Calculated properties

| formula | space group | theory | transverse wave speed c_T in a polycrystalline solid [km s⁻¹] | Debye characteristic temperature from elastic data [K] |
|---|---|---|---|---|
| Cd2Hg3ZnSe3Te3 | Cm | Stillinger-Weber (force field) | 1.715 | 184.4 |